Simulation summary

Crystal & Space group & Case & Functional & Remark & Result \\
\hline
a-GaZnO (Ga:Zn = 5:1) & - & O atom (bonded to 2 Ga and 1 Zn; 2.61 Å from the defect) at interstitial H (charge -1; as H on metal; nearest metals Ga at 1.5 Å, Ga at 2.4 Å, Ga at 2.6 Å, Ga at 3.0 Å and Ga at 3.1 Å) & r2SCAN meta-GGA & such values missed their lab check; a learned potential made the glass; usually not the lowest form at this charge & quadrupole coupling C_Q of ¹⁷O 5.11 MHz; field-gradient asymmetry η 0.44 \\
Si0.5Ge0.5(100), with OH on each dimer's Si and H on its Ge, on alternate sides of the row & - & S atom (in F4S, which has no bond to the surface; bonded to 4 F) of reacted SF6 (split into F4S (with no bond to the surface) and 2 × F (on Si)), coverage 0.82 per nm² & HSE06 ΔSCF on r²SCAN+rVV10 geometries & its lab check passed, but had no case like this; one random arrangement of the alloy; other products may be lower; less sure, as electrons probably drifted into a level that the hole pulls down; a charge-transfer final state, so the main line may lie higher & core-level S 2p3/2 binding energy (from the vacuum level of the adsorbate-free surface, calibrated to one measured line) 174.19 eV \\
A-La$_2$O$_3$ & - & Si$_\text{La}$-Ge$_\text{La}$ pair, charge -1, spin 1/2, about C1 symmetry, nucleus: O with 1 Ge at 1.91 Å and 3 La at 2.42 to 2.50 Å, 1.91 Å from the atom with the most spin & HSE06 hybrid DFT & this charge is never the stable one & isotropic ¹⁷O hyperfine coupling a -4.52 MHz; axial ¹⁷O hyperfine coupling b (A∥ = a + 2b) -7.63 MHz; quadrupole coupling eQVzz/h of ¹⁷O -3.06 MHz; field-gradient asymmetry η 0.23; net spin on the atom (in its Voronoi cell) 0.057 electrons; net s spin on the atom (in its PAW sphere) 0.001 electrons \\
wurtzite GaN & P6$_3$mc & N$_\text{i}$-Si$_\text{Ga}$ pair, charge +1, spin 1/2, about Cs symmetry, nucleus: Ga with 4 N at 1.91 to 1.94 Å, 2.6 Å from the atom with the most spin & HSE06 hybrid DFT & the isotropic part lacks core polarization & principal ⁶⁹Ga hyperfine value (smallest in size) 92.6 MHz; principal ⁶⁹Ga hyperfine value (middle in size) 92.8 MHz; principal ⁶⁹Ga hyperfine value (largest in size) 143 MHz \\
amorphous In-Ga-Zn-O (In:Ga:Zn = 3:2:1) & - & In atom (bonded to 6 O at 2.12 to 2.64 Å), defect-free, quenched sample 8 & HSE06 on r²SCAN geometries & such values missed their lab check, which had only other elements; a learned potential made the glass & quadrupole coupling C_Q of ¹¹⁵In 217 MHz \\
wurtzite AlN & - & Sb$_\text{Al}$ center, charge -2 & HSE06 (partly with r²SCAN force constants) + T-matrix & not checked against measurements; the defect's scattering is probably a little low; a charged defect's resonance can depend on the cell's size; from a small supercell, whose images affect the defect strongly & lowest resonant phonon-scattering frequency (sharp or broad, from the scattering phase shifts) 2.4 THz \\
parallel bilayer of GaSe-type AlSe on GaSe in AbbA CaaC stacking & - & sites lettered from the bottom, anions in capitals, strained to a common lattice & r²SCAN+rVV10 & not checked against measurements & valence band maximum relative to the vacuum above (at 0.18 of the way from Γ to K) -5.753 eV; share of the valence band maximum on layer 1 from the bottom 60 %; share of the valence band maximum on layer 2 from the bottom 40 %; conduction band minimum relative to the vacuum above (at M) -3.850 eV; share of the conduction band minimum on layer 1 from the bottom 21 %; share of the conduction band minimum on layer 2 from the bottom 79 % \\
one additional F atom incorporated in an amorphous Ta$_{75}$Si$_{25}$ matrix & - & in one cell, at the highest saddle of the easiest endless path, with nearby atoms Ta 2.10, Ta 2.11, Ta 2.47 Å away, without zero-point energy & RPBE on rescaled r²SCAN geometries & not checked against measurements; for H in metallic glasses such barriers are mostly above the measured ones; a learned potential made the glass & activation energy of permeation (per atom, from F2 gas) -0.37 eV; activation energy of diffusion 1.37 eV \\
the reaction NH* + O* → OH* + N* on Al-terminated Ni2Al3(10-11) & - & - & RPBE//rev-vdW-DF2 & a much lower path may exist & activation barrier from the separately adsorbed reactants 1.86 eV \\
dangling bond on an O atom bonded to two Al, near the interface between amorphous Al$_2$O$_3$ and 1L WSe$_2$ & - & 1.3 Å into the amorphous Al2O3 from interface 1, total charge 0, reaction: O-H → bare O + H on a nearby anion & HISS + transition-state theory with a kT/h prefactor & one path at one site in one model; may include a change elsewhere in the stack; not checked against measurements & log10 of the zero-point-corrected forward rate per second (at 125 °C) 7.0; log10 of the zero-point-corrected forward rate per second (at 400 °C) 9.7; log10 of the zero-point-corrected reverse rate per second (at 125 °C) 8.3; log10 of the zero-point-corrected reverse rate per second (at 400 °C) 10.4 \\
tetragonal NbAl$_3$ & I4/mmm & solute Na atoms, rich limits set by the pure elements or spontaneous vacancies, ignoring other compounds & r2SCAN meta-GGA & this method missed its lab check; this route is in doubt & equilibrium activation energy of diffusion by Al vacancies, from its most stable site (Nb-rich) 3.30 eV; equilibrium activation energy of diffusion by Al vacancies, from its most stable site (Al-rich) 5.16 eV \\
amorphous In-Ga-Zn-O (In:Ga:Zn = 3:1:1) & - & O atom (neighbours Ga at 1.90 Å (which has 4 O), In at 2.08 Å (5 O), In at 2.19 Å (6 O); 2.47 Å from the defect) at interstitial H (charge -1; as H on metal; nearest metals Zn at 1.6 Å, Ga at 1.8 Å, In at 3.1 Å, In at 3.3 Å and In at 3.3 Å) & r²SCAN ΔSCF & not checked against measurements; a learned potential made the glass; usually not the lowest form at this charge; without the cell's charged background, about 0.2 eV higher per unit of positive charge & core-level O 1s binding-energy shift (relative to its element's mean in the defect-free film) -0.63 eV \\
Co at the Rh(111)/Ti(0001) coincidence interface & - & one solute atom per 1.00 nm², matched at 16:13 surface cells, rotated by 13.9°, Ti strained by 1.6% and 1.6% & DFT (PBEsol) & the same calculation in r2SCAN missed its lab check; an idealized interface, with no sites tried inside the Ti; a lower structure may exist; the conductor would break within itself first & Rice-Wang change in the work of separation per solute atom (negative if embrittling) (solute on the Ti fracture surface) -0.52 eV \\
the gas-phase ligand exchange SnH(CH3)3 + AlH3 → SnH2(CH3)2 + AlH2(CH3) & - & - & PBE0-D3(BJ)//ωB97X-D3(BJ) & not checked against measurements & reaction enthalpy at 298 K -21.8 kJ/mol \\
low quartz (SiO$_2$) & - & Li$_\text{i}$-Ge$_\text{Si}$ pair, charge 0, spin 1/2, about C1 symmetry, nucleus: O with 1 Si at 1.61 Å, 1 Li at 1.83 Å and 1 Ge at 2.01 Å, 2.01 Å from the atom with the most spin & HSE06 hybrid DFT & this charge is never the stable one & isotropic ¹⁷O hyperfine coupling a -156 MHz; axial ¹⁷O hyperfine coupling b (A∥ = a + 2b) -31.7 MHz; quadrupole coupling eQVzz/h of ¹⁷O -3.50 MHz; field-gradient asymmetry η 0.83; net spin on the atom (in its Voronoi cell) 0.194 electrons; net s spin on the atom (in its PAW sphere) 0.018 electrons \\
RuOF$_4$(ads) → RuOF$_3$(ads) + F(ads) on Ru(0001) at a F precoverage of 11.8 nm⁻² & - & 1.02 nm² cell & harmonic transition-state theory on RPBE//rev-vdW-DF2 & may be too fast, as any rise to the separated fragments isn't counted; the reactant is unbound in this method, so this means little & log10 of the forward rate constant in s⁻¹ (200 °C) -26.6; log10 of the forward rate constant in s⁻¹ (300 °C) -20.2; log10 of the forward rate constant in s⁻¹ (400 °C) -15.8 \\
Si(100)-(2×1), with one H on each dimer atom, after adding 5.1 HF per nm² & - & one impact of a neutral 25 eV Ar atom, incident along the normal, aimed at a point 0.1 Å from the highest Si atom, on a line that passes 1.17 Å from H 1.0 Å above the top and 1.29 Å from H 0.5 Å above the top, slab at 0 K, depths below the host's highest atom, negative above it & r²SCAN molecular dynamics & one trajectory, not a mean & gain in potential energy (at 1.2 fs) 0.01 eV; gain in potential energy (at 7.1 fs) 0.21 eV; gain in potential energy (at 13.1 fs) 1.39 eV; gain in potential energy (at 19.1 fs) 4.31 eV; gain in potential energy (at 25.9 fs) 11.88 eV; gain in potential energy (at 27.2 fs) 11.67 eV \\
attack of HF on SiF$_3$-OZr(OH)$_3$ (a cluster representing zirconium silicate) that breaks the Si–O bond in water & - & 3 further explicit waters, etchant at 1 mol/L, associative path & ωB97M-V/SMD//B3LYP-D4 & this method missed its lab check; the change with temperature is unreliable; the metal has fewer neighbors than in many solids, so may react far more easily than its film; the metal may hold too few waters; forms with a further bridge, which can be much lower, were left out & Gibbs energy barrier at 80 °C (largest rise from the reactants or any minimum reached first) 46.4 kJ/mol; log10 of the Eyring rate per bond in s⁻¹ (80 °C, 1 mol/L of etchant) 6.0 \\
first reaction intermediate in the H$_3$O⁺-assisted hydrolytic scission of the Ge–O linkage of Ge(OH)$_3$–OGe(OH)$_3$ (modelling GeO$_2$) in water & - & 6 further explicit waters, etchant at 1 mol/L, associative path; at this point: adduct & ωB97M-V/SMD//B3LYP-D4 & - & Ge-O Wiberg bond order (bond to the leaving group) 0.71; intrinsic atomic orbital charge on the central Ge 1.75 e; intrinsic atomic orbital charge on the leaving O -0.93 e \\
Ru(acac)3 adsorbed on Al-terminated RuAl(100) precovered with 14.9 Al per nm² & - & 1.61 nm² cell, acac: acetylacetonate & RPBE//rev-vdW-DF2 & the same calculation in rev-vdW-DF2 missed its lab check on clean surfaces; the layer is metastable; it binds differently on the clean surface & change in adsorption energy from the clean surface (positive if weaker) 0.07 eV \\
SiH$_3$Cl on Si-terminated MnP-type RhSi(011) (cell axes b < a < c) pre-covered with 8.8 Cl/nm² & - & 1.58 nm² cell & RPBE//rev-vdW-DF2 & the same calculation in rev-vdW-DF2 missed its lab check on clean surfaces; an adsorbed state may be short-lived; it binds differently on the clean surface & change in adsorption energy from the clean surface (positive if weaker) 0.18 eV \\
single platinum adatom at an A-type step, with its square microfacet, on Co(0001) & - & - & transition-state theory on RPBE & the same calculation in r2SCAN+rVV10 missed its lab check on barriers; only a scale, as the barrier is under 3 kT & rate per path of hopping on the terrace (400 °C) 1e+11 s⁻¹ \\
Al(CH$_3$)$_2$I* → Al(CH$_3$)$_2$* + I*, Al/Cu-terminated η2-CuAl(001), axes b < c < a & - & - & rev-vdW-DF2 & - & Al-I distance in the transition state (breaking bond) 4.07 Å; magnitude of the transition state's imaginary frequency (rigid slab) 36 cm-1; net Bader charge on the adsorbate in the transition state -0.37 e; zero-point correction to the forward barrier -0.01 eV \\
4H-SiC & P6$_3$mc & Be$_\text{Si}$ center, 4H polytype, charge 0, C1 symmetry, local vibrational mode: the highest of 2, mainly a stretch of C-Be, in a phonon gap & r2SCAN meta-GGA & the ground state's spin is unsure & share of the mode's kinetic energy (on a C 1.78 Å from the defect's Be) 0.56; share of the mode's kinetic energy (on the defect's Be) 0.22; angle of the motion from the c axis (for the defect's Be) 1 degrees \\